DFT results

compound	symmetry	functional	electron mobility μ_e (T = 300 K) [cm2/V·s]	hole mobility at 300 K [cm2/V·s]
MgZn2O3	R3m, No. 160	AMSET in r2SCAN	222	10